Computed values

An O atom (bonded to 1 In and 3 Zn at 1.85 to 2.24 Å) in amorphous InGaZnO4 (defect-free, quenched sample 4) was studied in r2SCAN with semicore states (remark: such values missed their lab check; a learned potential made the glass), where its quadrupole coupling C_Q of ¹⁷O equals 3.17 MHz.

Within ωB97M-V/SMD//B3LYP-D4, the transition state in the aqueous cleavage of the Ge-Te bond of GeH2(OH)-TeGeH3 (a cluster model of GeTe) by OH⁻ (3 further explicit waters, etchant at 1 mol/L, direct path with no adduct; at this point: Ge-O forms and Ge-Te breaks) is found to have a Ge-Te Wiberg bond order (bond to the leaving group) of 0.90, an intrinsic atomic orbital charge on the central Ge of 0.78 e, an intrinsic atomic orbital charge on the leaving Te of -0.28 e and a Ge-O Wiberg bond order (forming bond) of 0.13.

Within PBEsol ΔSCF on r2SCAN+rVV10 geometries, a surface Al atom (bonded to 6 Ru and 3 Al, and to O of the adsorbate; level with the adsorbate-free surface's top heavy atom) beside intact adsorbed OH on bare RuAl(110) (coverage 1.00 per nm²) (remark: its lab check passed, but had no case like this; its calibration, in a metal, may not carry over) is found to have a core-level Al 2p3/2 binding energy (from the Fermi level, calibrated to one measured line) of 72.35 eV.

Within LAK + Landauer transport, the fcc Cu(111) / fcc Rh(111) interface (min. energy of 3 small samples, bottom → top, 13:12 in-plane cells, strain ε$_{max}$ = 1.1%, twist θ = 16° between close-packed rows, ~25 at.% randomly swapped between the two interface planes) (remark: the same calculation in r2SCAN missed its lab check on sharp joins of pure metals; the mixing is imposed, and needn't be stable) is found to have a specific resistance of 0.645 fΩ m², a mean electron reflection probability (incident from the lower Cu) of 31.7 %, a mean electron reflection probability (incident from the upper Rh) of 66.4 % and a Landauer conductance per area of 0.7607 ×10¹⁵ S/m².

the fluorine-on-oxygen substitutional defect in amorphous indium-gallium-zinc oxide (In:Ga:Zn molar ratio of 2:1:3) was studied in r2SCAN (remark: a learned potential made the glass; not checked against measurements; some of its traps are shallow in r2SCAN, and may ionise in a larger cell), where its standard deviation over sites of the transition level (+1/-1) equals 0.31 eV.

gaseous Ga(O)Me (name: methyloxogallium) was studied in ωB97M-V//ωB97X-D3(BJ), where its root-mean-square radius of the extra electron's orbital in the relaxed anion equals 2.2 Å.

Ca/Ti co-substituted wurtzite GaN with cation-site fractions of 4.17% Ca and 4.17% Ti (no applied stress, one SQS realization with cell contents Ga$_{44}$Ca$_2$Ti$_2$N$_{48}$, uniformly poled (one domain)) was studied in LDA (remark: not checked against measurements), where its piezoelectric constant e33 equals 0.91 C/m², its piezoelectric constant e31 equals -0.45 C/m², its piezoelectric constant e15 equals -0.31 C/m² and its piezoelectric constant e31,f of a clamped film equals -0.73 C/m².

the gas-phase dissociative electron attachment e⁻ + Rh(thd) → Rh⁻ + thd (thd: 2,2,6,6-tetramethyl-3,5-heptanedionato) was studied in r2SCAN-D4//ωB97X-D3(BJ) (remark: not checked against measurements; a ground state's spin is unsure; an atom's spin-orbit lowering may be too small), where its thermochemical threshold energy at 0 K equals 2.46 eV.

an isolated Mn⁰–Ta⁰ atom pair (lowest-lying state found, measured from the free-atom dissociation limit) was studied in scalar-relativistic Hartree-Fock (remark: not checked against measurements), where its interaction energy (0.7 Å apart) equals 669.7 eV, its interaction energy (0.8 Å apart) equals 373.7 eV and its interaction energy (0.9 Å apart) equals 215.0 eV.

Within r2SCAN+rVV10, the reaction Ga(tfac)* + Htfac(g) → Ga(tfac)2* + H* (on O) (tfac = trifluoroacetylacetonate) at a top Ga atom (originally bonded to 3 O) on Ga$_2$O$_3$(010) (β phase, bare surface) (surface area of 1.37 nm² per cell) (remark: not checked against measurements; crowded by its periodic images; the surface is metastable, as it has a lower form) is found to have a reaction energy of the ligand's uptake of -2.83 eV.

Within r2SCAN, F trapped at a vacancy of C in TaC (Fm-3m) (F next to 6 Ta and 12 C) (remark: not checked against measurements) is found to have a binding energy of interstitial F to the vacancy (positive if they attract, without zero-point energy) of 4.80 eV and a binding energy of interstitial F to the vacancy (positive if they attract, with zero-point energy) of 4.83 eV.

H$_3$O⁺-assisted cleavage of the Hf–N bond in Hf(OH)$_3$-NHHf(OH)$_3$ (a model cluster for the oxidized hafnium nitride surface) by HF in water (1 M pre-complexed etchant, +3 explicit H2O, new metal-ligand bond forms first) was studied in ωB97M-V/SMD//B3LYP-D4 (remark: this method missed its lab check; includes the metal's uptake of water; the metal may hold too few waters; forms with a further bridge, which can be much lower, were left out), where its Gibbs energy of the reactant complex relative to the separated reactants (25 °C) equals -194.1 kJ/mol, its Gibbs energy of the first transition state relative to the separated reactants (Hf-F forms, 25 °C) equals -164.5 kJ/mol, its Gibbs energy of the intermediate relative to the separated reactants (with the bond whole and a new group other than water on the metal, 25 °C) equals -247.4 kJ/mol and its Gibbs energy of the product complex relative to the separated reactants (25 °C) equals -309.3 kJ/mol.

Within a collision-limit estimate on r2SCAN-D4//PBE0-D3(BJ), the gas-phase reaction SbCl → Sb + Cl (remark: not checked against measurements) is found to have a log10 of an upper bound on the high-pressure rate constant in s⁻¹ (200 °C) of -19.9, a log10 of an upper bound on the high-pressure rate constant in s⁻¹ (300 °C) of -13.9 and a log10 of an upper bound on the high-pressure rate constant in s⁻¹ (400 °C) of -9.6.

the Ni_Pd defect 1.9 Å below the Pd(100) surface was studied in BEEF-vdW on rescaled rev-vdW-DF2 geometries (remark: the same calculation in rev-vdW-DF2 missed its lab check on pure metals; reference state: magnetic, but relaxed without spin), where its segregation energy (from the like site 3.9 Å deep, negative if this site is favored) equals 0.06 eV.

Within PBEsol, the band of the Hf-O stretch of OH bonded to Hf (mixed with the Hf-O stretch of O bonded to two Hf; skeletal bend at Hf bonded to five O; one mode per cell) at the reacting site after the step Hf-O-H* + HfCl4 → Hf-O-HfCl3* + HCl (earlier: HfCl4 binds at O-H and loses Cl as HCl, then H2O replaces the grafted group's Cl with OH, releasing HCl (three times)) on OH-terminated α-cristobalite SiO$_2$(101) with 4.9 single Si-OH groups per nm² (in-plane cell area of 1.6 nm²) (remark: not checked against measurements; the product may have lower forms) is found to have an infrared intensity (per cell, field normal to the surface) of 2.4 km/mol.

Within PBEsol ΔSCF on r2SCAN+rVV10 geometries, a surface Mg atom (bonded to 5 O, and to N of the adsorbate; level with the adsorbate-free surface's top heavy atom) beside intact adsorbed trisilylamine on bare MgO(100) surface (adsorbate coverage of 0.71 per nm²) (remark: its lab check passed, but had no case like this; at best metastable, as a reacted form is lower) is found to have a core-level Mg 2p3/2 binding-energy shift (relative to the substrate's own line) of 0.59 eV.

A substitutional Au atom in diamond cubic silicon (net charge +1 e) was studied in r2SCAN (remark: rough, as its electronic state depends on the k-points; rough, as an atom is too loosely held to be harmonic; sensitive to a small gap between the defect's levels), where its on-site force constant of Au (softest direction) equals 7.8 eV/Å², its on-site force constant of Au (intermediate direction) equals 7.8 eV/Å² and its on-site force constant of Au (stiffest direction) equals 13.4 eV/Å².

Within RPBE ΔSCF on r2SCAN+rVV10 geometries, a surface Ni atom (bonded to 5 Si, and to 2 Si of the adsorbate; 0.3 Å above the adsorbate-free surface's top heavy atom) beside intact adsorbed Si2H6 on bare NiSi(010), in the setting Pnma, whose b is the shortest axis (coverage 0.89 per nm²) (remark: its lab check passed, but had no case like this; the thin slab distorts; the surface is metastable, as it has a lower form; its calibration, in a metal, may not carry over; at best metastable, as a reacted form is lower) is found to have a core-level Ni 2p3/2 binding energy (from the Fermi level, calibrated to one measured line) of 853.44 eV.

the oxygen vacancy after addition of 2 H in the near-interface region of Al$_2$O$_3$ (amorphous) on In$_2$O$_3$(001) (bixbyite) (0.0 Å inside the bixbyite In$_2$O$_3$ layer, measured from interface 1) was studied in HSE06 (remark: one site in one model; a metastable level; the passivant doesn't stay bonded at the defect; its depth differs with its charge; this method missed its lab check), where its transition level above valence band of bixbyite In2O3 (+3/+2) equals 0.55 eV.

Within ωB97M-V//ωB97X-D3(BJ), the dissociation of an isolated AsH(NH$_2$) molecule into As(NH$_2$) and H⁻ upon capture of a free electron (remark: not checked against measurements; a ground state's spin is unsure) is found to have a thermochemical threshold energy at 0 K of 2.14 eV.

An O atom (neighbours Ga at 1.90 Å (which has 4 O), Ga at 1.96 Å (4 O), In at 2.27 Å (5 O), In at 2.32 Å (5 O); 2.5 Å from the defect) at an O vacancy (charge +2; the missing O was bonded to 1 In and 2 Ga; nearest metals In at 2.1 Å, Ga at 2.2 Å, Ga at 2.3 Å, Ga at 2.7 Å and Ga at 3.2 Å) in amorphous In-Ga oxide (In:Ga = 1:1) was studied in r2SCAN (remark: such values missed their lab check; a learned potential made the glass; includes a lasting rearrangement of the glass; the sign means little, as η is near 1), where its quadrupole coupling C_Q of ¹⁷O equals -1.85 MHz and its field-gradient asymmetry η equals 0.90.

Within rev-vdW-DF2, SiMe3(OH) adsorbed on bare CoSi2(111), ending in a Si-Co-Si trilayer (adsorbed without dissociation, 0.91/nm²) (remark: not checked against measurements) is found to have an adsorption energy (negative if bound) of -0.78 eV.

Within ωB97X-D3(BJ), gaseous SnH3(NHMe)⁻ (doublet, anion of: trihydrido(methylamido)tin) (remark: the ion is at best metastable) is found to have a largest H-Sn-N angle of 166 degrees.

Within r2SCAN+rVV10, Mg-doped layered hexagonal ZnO (66.7% of cation sites, layers held flat) (epitaxially strained to the (0001) plane of the wurtzite phase at -1% biaxial strain, single Mg$_{32}$Zn$_{16}$O$_{48}$ SQS) is found to have a mean Bader charge of Mg of 1.73 e, a mean Bader charge of Zn of 1.28 e and a mean Bader charge of O of -1.58 e.

Within RPBE//rev-vdW-DF2, the surface reaction AlH(N(CH$_3$)$_3$)(ads) → Al(N(CH$_3$)$_3$)(ads) + H(ads) on Al$_3$Sc(111) with Al/Sc termination is found to have an activation barrier from the adsorbed reactant of 0.32 eV.

Within r2SCAN+rVV10, a loss peak (mostly the O-H stretch of OH bonded to two Zr) in the infrared difference spectrum (after less before, reacting groups only, field normal to the surface, 20 cm-1 line width) of the step O-H* + SiMe3(NMe2) → O-SiMe3* + HNMe2 on hydroxylated monoclinic ZrO2(-111), with 4.5 bridging OH per nm² (1.3 nm² cell) (remark: such values missed their lab check in r2SCAN+rVV10; the product may have lower forms) is found to have a harmonic wavenumber of 3777 cm-1.

Within HSE06, an O atom (bonded to 3 Al at 1.76 to 1.85 Å; 4.7 Å into the amorphous Al2O3 from the interface) in a stack of o-Hf$_{0.5}$Zr$_{0.5}$O$_2$(100) on a-Al$_2$O$_3$ (remark: one small model of the interface; the alloy is an ordered stand-in) is found to have an intrinsic-atomic-orbital (IAO) charge of O (ground state) of -0.90 e.

lone tungsten adatom on suspended monolayer 1H-TaS$_2$ with one oxygen dopant replacing an S atom of the upper face (transition state for permeation through the layer) was studied in rev-vdW-DF2, where its height above the sheet's mid-plane equals -0.30 Å, its Bader charge of W equals 1.00 e, its Hirshfeld moment of W equals 0.00 μB, its net spin moment equals 0 μB, its shortest W-O distance equals 1.98 Å and its shortest W-S distance equals 2.26 Å.

Within CCSD(T)//ωB97X-D3(BJ), the gas-phase dissociative electron attachment e⁻ + MoCpCl → MoCp⁻ + Cl (remark: not checked against measurements) is found to have a thermochemical threshold energy at 0 K of 4.28 eV.

Within r2SCAN, a Ni-for-Al substitution in niobium trialuminide (I4/mmm) (Al 4d site, D0_22 structure) is found to have a relaxation volume (256-site supercell) of -3.3 Å³, a distance from the defect atom to the nearest Al atom of 2.59 Å and a Bader charge of the Ni defect atom of -1.38 e.

Within r2SCAN with semicore states, an O atom (bonded to 2 In and 2 Zn at 1.98 to 2.26 Å) in amorphous 3:1:2 indium-gallium-zinc oxide (pristine structure from quench run 6) (remark: such values missed their lab check; a learned potential made the glass) is found to have a quadrupole coupling C_Q of ¹⁷O of -1.79 MHz.

Within r2SCAN+rVV10, an anatase-phase TiO$_2$/GeO$_2$ superlattice with (001) interfaces (2/2 cation-layer stacking, stress-free) (remark: not checked against measurements) is found to have an energy relative to 0.5 anatase TiO2 + 0.5 rutile GeO2 of 183.1 meV per formula unit.